First-principles data

- Ti2PbC in P63/mmc, (0001) surface: r²SCAN+rVV10 electron work function 4.72 eV